Pr3Si2 (P4/mbm): theory against experiment

Density. Calculations give 5.84 g/cm³ with DFT-r2SCAN. Measurements give 6.044 g/cm³ (X-ray).